Sb substituting for Te in CuZn2GaTe4 (I-42m) (1 in 16) was studied in GGA-PBEsol, where its substitutional energy equals 1.04 eV. Within GGA-PBEsol, a S-on-N substitution in monoclinic In$_2$Ga$_2$NSb$_3$ (C2, no. 5) (1 out of 4) is found to have a substitutional energy of -1.00 eV. Within MACE-MPA-0 (machine-learned potential), a Ni-on-Rh substitution in tetragonal BaRh$_2$P$_2$ (I4/mmm, no. 139) (1 out of 10) is found to have a substitutional energy of 0.51 eV. Within GGA-PBEsol, a Ga-on-In substitution in B1 InN (1 out of 16) is found to have a substitutional energy of -0.18 eV.